Simulation summary

| crystal | symmetry | functional | result |
|---|---|---|---|
| HfNiGe | P63mc | r2SCAN meta-GGA | enthalpy of formation -0.77 eV atom⁻¹ |
| FeHf2Ta3O12 | I-4m2 | GGA-PBE | density ρ 7.75 g/cc; E_compound − E_competing phases 121 meV/atom; cohesive energy 7.17 eV atom⁻¹; DOS(E_F) 0.28 per eV per atom |